crystal, symmetry, method, remark, result, measured
tetragonal Sn(110)/hexagonal MoS2(0001) stack, -, r2SCAN+rVV10, -, shortest distance across 3.24 Å; interface dipole -0.405 eV, -
Fm-3m Pb(100) on Ibam SiS2(010), -, r2SCAN+rVV10, -, shortest distance across 3.55 Å; interface dipole 0.0946 eV, -
trigonal HfS2(0001)/monoclinic Lu2Si2O7(010) heterojunction, -, r2SCAN+rVV10 with HSE06 band edges, -, valence offset (film less substrate) -0.268 eV; conduction offset (film less substrate) -5.15 eV, -
MgCdZn2S4, #121, r2SCAN, -, volume 22 Å³ per atom, -
CoSn deposited on a-SiO2, -, r2SCAN, a learned potential made the glass, effective work function 4.33 eV; work function of the parted electrode 4.39 eV; unrelaxed work of separation 0.03 J/m², -
"ZnO/Mg0.125Zn0.875O, pseudomorphic on GaN(0001)", -, HSE06 + spin-orbit coupling, -, electron barrier from the first layer into the second 0.167 eV; calculated first layer's gap 2.46 eV; calculated second layer's gap 2.73 eV, -
Cmcm HfSi2(010) on Pbam PbZrO3(001), -, r2SCAN+rVV10, -, shortest distance across 2.14 Å; interface dipole 1.52 eV, -
tetragonal BaZrN2(001)/tetragonal AgIn5Se8(001) heterojunction, -, r2SCAN+rVV10 with HSE06 band edges, -, valence offset (film less substrate) 1.27 eV; conduction offset (film less substrate) 2.07 eV, -
Pm-3m Ti3InN(111) on P4/mbm Nb3B2(100), -, r2SCAN+rVV10, -, work of separation 4.24 J/m²; shortest distance across 2.19 Å; contact potential 0.0300 eV, -
monoclinic GdTaO4(11-1)/hexagonal ZnS(10-10) [4H polytype] heterojunction, -, r2SCAN+rVV10 with HSE06 band edges, 4f levels left out, valence offset (film less substrate) -2.02 eV; conduction offset (film less substrate) 0.139 eV, -
Fm-3m LaS(100) on Pnnm In4Se3(010), -, r2SCAN+rVV10, this method failed a lab check: work of separation, work of separation 0.632 J/m², -
cubic Au(111)/cubic BeS(110) stack, -, r2SCAN+rVV10, -, shortest distance across 2.52 Å; interface dipole 0.501 eV, -
ZrSeS on Bi2Te3, -, r2SCAN+rVV10 with HSE06 band edges, this method failed a lab check: barrier for holes, hole barrier from the lower sheet into the upper 0.530 eV, -
orthorhombic HfGeTe4(010)/tetragonal SnO2(100) heterojunction, -, r2SCAN+rVV10 with HSE06 band edges, -, valence offset (film less substrate) 3.23 eV; conduction offset (film less substrate) 1.03 eV, -
"cubic Si(111)/rhombohedral CaGa2As2(10-14) heterojunction, lattice match 2", -, r2SCAN+rVV10 with HSE06 band edges, -, valence offset (film less substrate) -0.908 eV; conduction offset (film less substrate) -0.195 eV, -
hexagonal Ti3Se4(11-20)/cubic Nb(110) stack, -, r2SCAN+rVV10, -, work of separation 2.12 J/m²; shortest distance across 2.51 Å; contact potential -0.229 eV, -
I-43m Pd16S7(110) on Fm-3m Co(100), -, r2SCAN+rVV10, -, work of separation 3.24 J/m²; shortest distance across 2.36 Å; contact potential 0.548 eV, -
tetragonal PdHg(110)/monoclinic SrBi2O4(100) stack, -, r2SCAN+rVV10, this method failed a lab check: work of separation, work of separation 0.626 J/m², -
MgCl2/Mo0.75W0.25Se2 vdW heterojunction, -, r2SCAN+rVV10, -, binding energy 11.9 meV/Å²; spacing 3.54 Å; interface dipole -0.0962 eV, -
"Al0.625Ga0.375As/In0.25Al0.75P, pseudomorphic on In0.25Al0.75P(001)", -, HSE06 + spin-orbit coupling, -, electron barrier from the first layer into the second -0.266 eV; hole barrier from the first layer into the second 0.640 eV; calculated first layer's gap 1.82 eV; calculated second layer's gap 2.20 eV, -
cubic ScPd3(100) contact on rhombohedral NaHoS2(10-14), -, r2SCAN+rVV10 with HSE06 band edges, this method failed a lab check: a barrier's change between two metals on one substrate; 4f levels left out, electron barrier 0.736 eV; hole barrier 2.37 eV, -
rhombohedral MoS2(0001)/hexagonal CdS(0001)A heterojunction, -, r2SCAN+rVV10 with HSE06 band edges, -, valence offset (film less substrate) 0.169 eV; conduction offset (film less substrate) -0.612 eV, -
Pm-3m FeCo(110) on Fm-3m MgO(100), -, r2SCAN+rVV10, -, shortest distance across 2.16 Å; interface dipole 2.16 eV, -
rhombohedral MoS2(0001)/rhombohedral MgB9N(0001) heterojunction, -, r2SCAN+rVV10 with HSE06 band edges, -, valence offset (film less substrate) -0.0308 eV; conduction offset (film less substrate) -0.974 eV, -
hexagonal Re(0001)/hexagonal AlN(11-20) stack, -, r2SCAN+rVV10, this method failed a lab check: work of separation, work of separation 2.83 J/m², -
Nb on a ZnSe(110) substrate, -, r2SCAN, -, interface energy -0.0601 J/m², -
cubic CdSe(110)/tetragonal Ca2ZnN2(001) stack, -, r2SCAN+rVV10, -, work of separation 0.623 J/m²; shortest distance across 2.26 Å; interface dipole 2.22 eV, -
Pm-3m Ti3AlN(110) on P63/mmc CaIn2P2(10-10), -, r2SCAN+rVV10 with HSE06 band edges, this method failed a lab check: a barrier's change between two metals on one substrate, electron barrier 1.13 eV; hole barrier 0.0143 eV, -
orthorhombic P(010)/orthorhombic CaB2O4(101) stack, -, r2SCAN+rVV10, -, work of separation 0.301 J/m²; shortest distance across 3.03 Å; interface dipole 0.107 eV, -
hexagonal Sr(0001)/cubic FeSi(100) stack, -, r2SCAN+rVV10, -, shortest distance across 2.83 Å; interface dipole -1.88 eV, -
cubic Bi12SiO20(100)/monoclinic BiVO4(010) heterojunction, -, r2SCAN+rVV10 with HSE06 band edges, -, valence offset (film less substrate) 0.127 eV; conduction offset (film less substrate) 0.358 eV, -
Zn2TeSe, #160, HSE06, -, calculated least direct gap 1.55 eV; calculated band gap with spin-orbit coupling 1.26 eV, "ZnSe0.5Te0.5 (alloy, F-43m): band gap 2.3 eV"